First-principles data

[r2SCAN on HSE06 geometries] tetragonal strontium titanium trioxide [I4/mcm], Na at the Sr position neighboring Sc at the Ti position, charge -1, spin 1/2, about C1 symmetry, nucleus: Sr with 12 O at 2.63 to 2.88 Å, 2.87 Å from the atom with the most spin (remark: this charge is never the stable one; some of the distortion may be the host's own): ⁸⁷Sr quadrupolar coupling constant CQ = 7.28 MHz, site spin magnetisation (Voronoi-cell integration) = -0.002 electrons